DFT results

Compound; Space group; System; Functional; Remark; Result
Br atom elimination from NbBr3 upon gas-phase electron capture to leave the NbBr2⁻ anion; -; -; PBE0-D3(BJ)//ωB97X-D3(BJ); "not checked against measurements; a ground state's spin is unsure"; thermochemical threshold energy at 0 K 1.99 eV
silicon; -; substitutional rhenium dopant (Re_Si), charge +1, spin 1, about Td symmetry, nucleus: Re with 4 Si at 2.41 Å, part of the defect and with the most spin; r2SCAN on HSE06 geometries; -; net spin on the atom (in its Voronoi cell) 1.533 electrons
interstitial N2 in a-InGaZnO with In:Ga:Zn = 1:2:1; -; site: beside a void, species at charge 0: N2 molecule, metal bonds: none for one N and In at 2.50 Å for the other, Fermi level: CBM, reference: N2 gas; HSE06; "a learned potential made the glass; not checked against measurements; without dispersion; one site in one model"; formation energy (charge 0) 0.79 eV
Ce-alloyed polar Pca2₁ Hf0.5Zr0.5O2 with Ce on 12.5% of cation sites; -; Hf14Zr14Ce4O64 SQS (one configuration), (001) film, in-plane strain 0% biaxial, single domain, long axis labelled 1, polarization axis labelled 3 with its sense taken from the fluorite parent; r2SCAN; not checked against measurements; "elastic constant C11 338 GPa; elastic constant C22 386 GPa; elastic constant C33 382 GPa; elastic constant C23 135 GPa; elastic constant C13 110 GPa; elastic constant C12 137 GPa"
hydroxylated monoclinic ZrO2(-111), with 4.5 bridging OH per nm²; -; "reaction O-[C3H9Si]* + Ru(EtCp)2 → O-Ru(EtCp)* + [C3H9Si]EtCp (Ru(EtCp)2 = bis(ethylcyclopentadienyl)ruthenium) at a full inhibitor layer of (dimethylamino)trimethylsilane (bound by SiMe3(NMe2) + H* → SiC3H9* + C2H7N; 3.0 per nm²), less one molecule per cell,, 1.33 nm² cell, gas at 10 Pa"; transition-state theory on rev-vdW-DF2//r2SCAN+rVV10; "not checked against measurements; from a constrained structure, not a true saddle; with estimated vibrations"; log10 of the rate constant of the reaction from the adsorbed state in s⁻¹ (250 °C) -33.9
unsupported 8-cation-layer HfO2 (-111) slab cleaved from the monoclinic P21/c phase; -; after in-plane lattice relaxation, areas referred to the as-cut slab, bare surfaces; one-shot HSE06 on r2SCAN+rVV10 orbitals and geometries; "not checked against measurements; the k-mesh can miss a band edge"; "ionisation energy (mean of both faces) 7.63 eV; electron affinity (mean of both faces) 2.29 eV; calculated band gap (counting any surface states) 5.3 eV"
SiCl on Ni-terminated delta-Ni2Si(100), cell setting b < a < c; -; slab area 1.05 × 10⁻¹⁴ cm² per cell; r2SCAN+rVV10//rev-vdW-DF2; not checked against measurements; "mean formation energy per adsorbate (1.0 per nm², against SiH4(g), HCl(g) and H2(g)) -1.72 eV; mean formation energy per adsorbate (5.7 per nm², against SiH4(g), HCl(g) and H2(g)) -2.05 eV; mean formation energy per adsorbate (7.6 per nm², against SiH4(g), HCl(g) and H2(g)) -2.07 eV; mean formation energy per adsorbate (8.6 per nm², against SiH4(g), HCl(g) and H2(g)) -1.89 eV; mean formation energy per adsorbate (9.6 per nm², against SiH4(g), HCl(g) and H2(g)) -1.73 eV; mean formation energy per adsorbate (10.5 per nm², against SiH4(g), HCl(g) and H2(g)) -1.52 eV"
amorphous SiO2 with 4.1 OH per nm²; -; inhibitor layer of butanethiol (bound by BuSH + OH* → C4H9S* + H2O), 1.45 nm² cell, 0.7 molecules per nm²; r2SCAN+rVV10; "one patch of a glass that a learned potential made; the slab has a lower form; this layer may not form"; "fraction of the surface covered by the molecules' van der Waals spheres 0.24; diameter of the widest opening 9.1 Å; mean height of the molecules' top atoms above the surface 1.8 Å"
rhombohedral yttrium oxyfluoride; -; silicon substituting for fluorine (Si_F); HSE06; this charge state isn't settled; "distance from the Si atom to its nearest neighbour, O (charge +5) 1.70 Å; displacement of the Si atom from the lattice site (charge +5) 2.02 Å; distance from the Si atom to its nearest neighbour, O (charge +3) 1.70 Å; displacement of the Si atom from the lattice site (charge +3) 2.35 Å; distance from the Si atom to its nearest neighbour, O (charge 0) 1.81 Å; displacement of the Si atom from the lattice site (charge 0) 1.74 Å"
reaction COH* → OH* + C* on Si-terminated hexagonal MoSi2(10-11); -; -; rev-vdW-DF2; not checked against measurements; reaction energy (each species adsorbed separately) -1.46 eV
the gas-phase reaction YMe3 + NH3 → YMe2(NH2) + CH4; -; -; CCSD(T)//PBE0-D3(BJ); not checked against measurements; reaction enthalpy at 298 K -127.7 kJ/mol
CFClI⁺ formation from gas-phase CHFClI (e⁻ + CHFClI → CFClI⁺ + H + 2e⁻); -; -; CCSD(T)//ωB97X-D3(BJ); -; thermochemical threshold energy at 0 K 11.95 eV
hydrogen transfer from adsorbed SiH3OCH(CH2N(CH3)2)(CH3) to the Ni/Si-terminated NiSi(111) surface leaving adsorbed SiH2OCH(CH2N(CH3)2)(CH3); -; -; rev-vdW-DF2; "this method missed its lab check; the saddle has no imaginary mode on a rigid slab; it probably has a faster way to split; DFT didn't follow the whole path"; "activation barrier from the adsorbed reactant 0.92 eV; energy of the transition state relative to the gas-phase reactant -0.22 eV"
the hcp Ru(10-10) / 6.9 Cl atoms per nm² / hcp Ru(10-10) junction; -; listed from the bottom up, close-packed rows parallel; r2SCAN; an idealized interface; "mean Bader charge of the interlayer's Cl atoms -0.50 e; shortest Cl-Ru distance 2.25 Å"
cubic diamond (carbon); -; germanium–vacancy pair (V_C–Ge_C), charge -2, atom: Ge with 6 C at 2.00 Å, part of the defect; HSE06 ΔSCF on r2SCAN geometries; such values missed their lab check; core-level Ge 2p binding-energy shift (relative to Ge on C's site at charge 0) -2.59 eV
wurtzite ZnO; P63mc; vacancy of Zn, charge -1, spin 1/2, about Cs symmetry, nucleus: O with 3 Zn at 2.00 to 2.01 Å, with the most spin; PBEsol on HSE06 geometries; -; "isotropic ¹⁷O hyperfine coupling a -16.5 MHz; axial ¹⁷O hyperfine coupling b (A∥ = a + 2b) -54.9 MHz; quadrupole coupling eQVzz/h of ¹⁷O -2.54 MHz; net spin on the atom (in its Voronoi cell) 0.384 electrons"